First-principles data

[DFT (PBEsol)] Mn2Ge (P6_3/mmc), spins ferromagnetic: magnetic moment = 1.35 μB per atom
[HISS] Tl2MnSiSe4 (I-42m): magnetic moment = 0.00 μB per atom
[HSE06 hybrid DFT] IrCo8 (I4/mmm) (remark: doubtful: the cell isn't fully relaxed): magnetic moment = 1.88 μB per atom
[vdW-DF2] Co5CuAl4 (P4/mmm), at 10 GPa: magnetic moment = 0.00 μB per atom